First-principles data

compound & space group & functional & remark & highest-frequency Γ mode without LO–TO splitting [cm⁻¹] \\
\hline
Cu2ThBr6 & P-31m & HSE06+D3(BJ) & without LO-TO splitting & 194 \\